Formula; System; Method; Remark; Gibbs energy of the fifth transition state relative to the separated reactants (3 H transfers, 25 °C) [kJ/mol]
H3O⁺-assisted cleavage of the Si–N bond of Si(NH2)3-N(SiH3)2 (a Si3N4 model cluster) by H3PO4 in water; 3 additional explicit water molecules, 1 M preassociated etchant, associative pathway; ωB97M-V/SMD//B3LYP-D4; this method missed its lab check; -75.8